compound & system & functional & remark & O 1s BE (vs. E$_{vac}$ of the adsorbate-free surface, one-point calibration to experiment) [eV] & O 1s binding energy shift relative to the substrate peak [eV] \\
\hline
amorphous HfO2 with 6.7 OH per nm² & surface O atom (bonded to 2 H and Hf; donating an H bond to O; 0.1 Å below the adsorbate-free surface's top heavy atom) beside reacted SiMeCl3 (split into CH3Cl2Si (on O) and Cl (on Hf)), coverage 0.84 per nm² & HSE06 ΔSCF on r²SCAN+rVV10 geometries & its lab check passed, but had no case like this; one small patch, and a learned potential made the glass; other products may be lower & 538.78 & 4.43 \\